Calculated properties

| Formula | Symmetry | Case | Method | Result | expt. |
|---|---|---|---|---|---|
| orthorhombic cesium tin tribromide | Pnma | - | HSE | computed band gap 2.76 eV | - |
| Cs$_2$NiCrCl$_6$ | C2/m | - | r²SCAN+U | volume 28.0 Å³/atom | - |
| SrPbRu$_2$O$_6$ | I4/mmm | - | r²SCAN | volume 12.3 Å³/atom | - |
| thallium oxalate | P2$_1$/c | - | r²SCAN+rVV10 | density 6.76 g/cm³; energy above competing phases 39 meV/atom; cohesive energy 5.09 eV/atom | - |
| niobium monoboride | Pnma | - | the RPA on formation and cohesion (on PBEsol's orbitals) | formation energy by the RPA -0.84 eV per atom | - |
| 12R-Mn3CeBa4O12 | - | - | r²SCAN+U | magnetic moment 0.00 μB/atom | - |
| Lu$_2$YPt$_2$ | P4/mbm | - | r²SCAN | volume 22.6 Å³/atom | - |
| BaCu$_2$SiP$_3$ | Ama2 | spin-unpolarized | r²SCAN | formation energy -0.55 eV/atom | - |
| Na$_2$Mn(CO$_3$)$_2$ | R-3 | - | r²SCAN+U | formation energy -1.91 eV/atom | - |
| Ba2Mn3CoAs4 | C2/c | - | r²SCAN | density 5.82 g/cm³; cohesive energy 3.86 eV/atom; states at Fermi level 0.045 per eV per atom | - |
| chromium(III) oxychloride | Pmmn | - | r²SCAN | density 3.47 g/cm³; energy above competing phases 19 meV/atom; cohesive energy 4.56 eV/atom | density = 3.5 g/cm³ |
| LiUOsO$_6$ | R3 | - | r²SCAN | largest atomic moment 1.21 μB; magnetisation 0.00 T; lead of parallel spins over the best other order -67.6 meV per magnetic atom | - |